First-principles data

| Crystal | Case | Functional | Remark | out-of-plane IR intensity per cell [km/mol] |
|---|---|---|---|---|
| low-cristobalite SiO2(101) (single-silanol coverage: 4.9 nm⁻²) | band of the antisymmetric C-H stretch of CH3 bonded to Si (6 modes per cell) at the reacting site before the step O-SiMe3* + WF6 → O-WF5* + SiMe3F (earlier: SiMe3(NMe2) binds at O-H and loses NMe2 as HNMe2), 1.6 nm² cell | r2SCAN+rVV10 | not checked against measurements | 17 |